Computed values

Crystal	System	Theory	Remark	Result
Si(100)-(2×1), with one H on each dimer atom	etch step (*Si)2(*SiH)SiCl + Cl(g) → (*Si)(*SiH)SiCl2 + *Si• (Cl• breaking the Si-Si back bond), 1.18 nm² cell	r2SCAN+rVV10	-	length of the newly formed Si-Cl bond in the product 2.10 Å
α-SiO$_2$ (cristobalite) (101) functionalized with 4.9 NH$_2$ groups per nm²	etch step (*O)3Si(NH2) + HCl(g) → (*O)2SiCl(NH2) + *OH (HCl breaking the Si-O back bond), 1.63 nm² cell	r2SCAN+rVV10	the surface is metastable, as it has a lower form	length of the newly formed Si–Cl bond in the product 2.07 Å; length of the newly formed O–H bond in the product 0.97 Å